low-density a-InGaZnO4 (ρ = 5.53 g/cm³), Ga atom (bonded to 5 O; 3.74 Å from the defect) at an O vacancy (charge 0; the missing O was bonded to 2 In and 1 Ga; nearest metals Ga at 1.2 Å, In at 1.8 Å, In at 2.6 Å, Ga at 3.3 Å and Zn at 3.6 Å)
functional: HSE06 on r²SCAN geometries
remark: such values missed their lab check; a learned potential made the glass; the sign means little, as η is near 1
⁷¹Ga quadrupolar coupling constant C_Q: 7.8 MHz